First-principles data

AlNbO8Zr2 [I-4] by PBEsol (remark: doubtful) => hole eff. mass (directional harmonic avg.) 1.955 m_0
Mo4SeTe7 [P3m1], -1% uniaxial strain along [1-100] by GLLB-SC => hole eff. mass (directional harmonic avg.) 1.755 m_0
AgReO4 [I41/a], +3.6% biaxial strain in the (100) plane, other dimensions held by PBEsol (remark: doubtful) => hole eff. mass (directional harmonic avg.) 2.231 m_0
BaLaLiO6Te [F-43m], external pressure of 8 GPa by r2SCAN (remark: doubtful) => hole eff. mass (directional harmonic avg.) 1.255 m_0